| Compound | Symmetry | Theory | Remark | Formation energy referenced to the Pm-3m phases of BaNbO3 and SrNbO3 [meV/atom] |
|---|---|---|---|---|
| Nb2SrBaO6 | No. 225 | WC | doubtful: it includes the strain energy of another functional's geometry | 3.096 |